r²SCAN gives Si₂GeSn (space group Cm, No. 8) an enthalpy of formation of 0.1 eV atom⁻¹.
LAK gives Ti₂GeO₆ (space group C2, No. 5) (remark: doubtful: it includes the strain energy of another functional's geometry) an enthalpy of formation of -2.8 eV atom⁻¹.
Measurements on WS2 (P63/mmc) find a formation enthalpy of -259.4 kJ/mol (hexagonal, 298 K). vdW-DF predicts that WS₂ (tungsten sulfide) (space group P6₃/mmc, No. 194) has an enthalpy of formation of -0.9 eV atom⁻¹.
r²SCAN predicts that TaNbW2S2O6 (space group Cm) has an enthalpy of formation of -1.9 eV atom⁻¹.
rev-vdW-DF2 gives ZrHfSeS₅ (space group Pm, No. 6) (remark: doubtful: it includes the strain energy of another functional's geometry) an enthalpy of formation of -1.3 eV atom⁻¹.
vdW-DF-cx predicts that MoSnSi (molybdenum tin silicide) (space group P3₂12, No. 153) (remark: doubtful: it includes the strain energy of another functional's geometry) has an enthalpy of formation of 0.0 eV atom⁻¹.
PBEsol predicts that VEuLaPO₈ (space group I4̄m2, No. 119) has an enthalpy of formation of -3.0 eV atom⁻¹.
When Ba3As2O8 (R-3m) is measured, the formation enthalpy is -3421.7 kJ/mol (298.15 K). PBE predicts that Ba₃As₂O₈ (space group R3̄m, No. 166) (remark: doubtful: it includes the strain energy of another functional's geometry) has an enthalpy of formation of -2.2 eV atom⁻¹.
PET-MAD-S 1.6 (machine-learned potential) predicts that intermetallic ZnAg₃ (space group Imm2, No. 44) has an enthalpy of formation of 0.0 eV atom⁻¹.
LDA predicts that Li4AuCuSb2 (space group R3m) (remark: doubtful: it includes the strain energy of another functional's geometry) has an enthalpy of formation of -0.5 eV atom⁻¹.
PBEsol predicts that MgGe₃O₄ (space group P2₁/m, No. 11) has an enthalpy of formation of -1.5 eV atom⁻¹.
PET-OMat-S (machine-learned potential) predicts that Ca₆As₃Br₂Cl (space group P31m, No. 157) has an enthalpy of formation of -1.6 eV atom⁻¹.
PBE predicts that IrRh2Al3 (space group P-3m1) has an enthalpy of formation of -1.0 eV atom⁻¹.
PBE predicts that MnFeGe₂ (manganese iron germanide) (space group P2₁, No. 4) has an enthalpy of formation of -0.1 eV atom⁻¹.
PET-OMAD-S (machine-learned potential) gives ZrAs₂S₆ (space group P4₂/m, No. 84) an enthalpy of formation of -0.5 eV atom⁻¹.
MACE-MPA-0 (machine-learned potential) predicts that TiNbCN (space group R3m) has an enthalpy of formation of -1.1 eV atom⁻¹.